Simulation summary

compound, symmetry, method, result
CsLi₆TaO₆, R-3m, r²SCAN, electron eff. mass (ab plane) 2.1 m₀; me* along c 2.3 m₀
TlFe₃F₉, Amm2, r2SCAN+U, electron effective mass along a 38 m₀; me* along c 39 m₀